Calculated properties

Within LDA, Sn_Sb in Sr₄Bi₂Sb [No. 122] (1 of 4 replaced) (remark: doubtful: it includes the strain energy of another functional's geometry) is found to have a substitution energy of 1.24 eV.

Vanadium substituting for tantalum (site 1 of 2) in Ta₂WMoS₈ [No. 156] (1 of 6 replaced) was studied in HSE06 (remark: doubtful: it includes the strain energy of another functional's geometry), where its substitution energy equals -0.34 eV.